| Crystal | System | Theory | Remark | Result |
|---|---|---|---|---|
| NiAl(110) (clean surface) | Si atom (bonded to 2 H, and to 2 Ni of the surface) of intact adsorbed SiH2I2, θ = 1.08 nm⁻² | r2SCAN ΔSCF on r2SCAN+rVV10 geometries | its lab check passed, but had no case like this; partly dissociated, with a bond stretched by over 18% | core-level Si 2p3/2 binding energy (from the Fermi level, calibrated to one measured line) 100.17 eV |
| the aqueous cleavage of the Si-Si bond of SiF-Si at a corner of a ten-atom cage cut from silicon and capped with H, as on a (111) face (a cluster model of silicon) by water | 3 further explicit waters, in pure water, an alternative to the lowest path found, associative path | PBE0-D3(BJ)/SMD//B3LYP-D4 | this method missed its lab check; rough, as a constrained structure stands in for a saddle | Gibbs energy barrier at 25 °C (largest rise from the reactants or any minimum reached first) 114.6 kJ/mol |